Simulation summary

r2SCAN meta-GGA gives Ru3La2 (Fdd2) a g(E_F) of 0.44 per eV per atom.